DFT results

compound & space group & case & theory & result \\
\hline
hexagonal CuCoRu2 & No. 187 & - & PET-OMat-S (machine-learned potential) & bulk modulus 210 GPa \\
α-AuTi & - & Pb at the Au position (Pb_Au), substituted fraction x = 1/16 & HSE06 & density of states within about 0.4 eV of the Fermi level 0.344 states/eV per atom \\
trigonal Ti2HfTe6 & No. 162 & - & HISS & calculated band gap 0.00 eV \\
PdNb2Se6 & C2/m & neutral Se vacancy (site 2 of 3), 27-atom cell & HSE06 & density of states within about 0.4 eV of the Fermi level 0.163 states/eV per atom \\
Hf3Ge2 & P4/mbm & Ni substituting for Hf (4-fold site), 1 in 18 & PBEsol & substitution energy 1.57 eV \\
Y4ScSe4 & I4/m & - & PBEsol & bulk modulus 75 GPa \\
tetragonal Ga2V3 & No. 127 & - & PBEsol & formation energy -0.15 eV per atom \\
orthorhombic GaAg3Ba4 & No. 25 & neutral missing Ba atom (V_Ba) (next to 6 Ag and 1 Ga), 32 atoms per supercell & HISS & density of states within about 0.4 eV of the Fermi level 0.624 states/eV per atom \\